Task: estimate the r2SCAN+rVV10 result for Ca5CdSe6 [C2/m].
Answer: CBM effective mass 0.39 mₑ

Q: What does r²SCAN give for trigonal Rb3Bi(AsO4)2 [P-3m1, trigonal]?
A: The CBM effective mass is 0.47 mₑ.

Task: estimate the r2SCAN+U+rVV10 result for monoclinic CoFeBrCl4 [C2/m, monoclinic].
Answer: CBM effective mass 25.00 mₑ

Q: What does r²SCAN give for cubic Fr2RbGaF6 [Fm-3m, cubic]?
A: The CBM effective mass is 0.40 mₑ.

Q: What does r2SCAN+rVV10 give for MgHg4Te5 [I-4m2]?
A: The CBM effective mass is 0.03 mₑ.

Task: estimate the r²SCAN result for trigonal Ba3Ga2HfO8 [P-3m1, trigonal].
Answer: CBM effective mass 0.44 mₑ

Task: estimate the r²SCAN result for orthorhombic Li2AgRhF8 [Cmmm, orthorhombic].
Answer: CBM effective mass 37.00 mₑ

Task: estimate the r2SCAN+rVV10 result for orthorhombic C5H6Br2N2O2 [Pnma, orthorhombic].
Answer: CBM effective mass 2.40 mₑ

Q: What does r2SCAN+U+rVV10 give for tetragonal Cs4KCr3Cl12 [I4/mmm, tetragonal]?
A: The CBM effective mass is 0.79 mₑ.

Task: estimate the r²SCAN result for tetragonal Cu2AlBS4 [I-4, tetragonal].
Answer: CBM effective mass 0.48 mₑ

Q: What does r²SCAN give for Y3In2Ga3O12 garnet?
A: The CBM effective mass is 0.35 mₑ.

Task: estimate the r²SCAN result for monoclinic Li2RuCdH6 [Cm, monoclinic].
Answer: CBM effective mass 0.89 mₑ

Q: What does r2SCAN+rVV10 give for monoclinic CrPSe3S [C2/m, monoclinic]?
A: The CBM effective mass is 0.86 mₑ.

Q: What does r2SCAN+rVV10 give for LiAgGaBr5 [C2/c]?
A: The CBM effective mass is 0.40 mₑ.

Task: estimate the r²SCAN result for cubic WSI [F-43m, cubic].
Answer: CBM effective mass 0.76 mₑ

Q: What does r2SCAN+U give for orthorhombic ZnFe(O2)F5 [Imma, orthorhombic]?
A: The CBM effective mass is 31.00 mₑ.

Q: What does r²SCAN give for tetragonal Y2Hf2O5S2 [I4/mmm, tetragonal]?
A: The CBM effective mass is 0.60 mₑ.

Task: estimate the r2SCAN+U+rVV10 result for rhombohedral CsRb2Mn3Cl9 [R-3m, rhombohedral].
Answer: CBM effective mass 6.20 mₑ

Q: What does r2SCAN+rVV10 give for monoclinic C16H14Br2N2O2 [P21/c, monoclinic]?
A: The CBM effective mass is 2.70 mₑ.

Q: What does r2SCAN+rVV10 give for hexagonal BaCaTe2 [P63/mmc, hexagonal]?
A: The CBM effective mass is 0.49 mₑ.

Q: What does r2SCAN+rVV10 give for trigonal Li2SrPbSb2 [P-3m1, trigonal]?
A: The CBM effective mass is 0.20 mₑ.

Task: estimate the r2SCAN+rVV10 result for monoclinic KMgAsSe3 [P21/m, monoclinic].
Answer: CBM effective mass 0.31 mₑ

Q: What does r²SCAN give for orthorhombic Mg2SbO2(AsO4) [Cmcm, orthorhombic]?
A: The CBM effective mass is 0.94 mₑ.

Task: estimate the r²SCAN result for AgRhSe2 [C2/m].
Answer: CBM effective mass 0.23 mₑ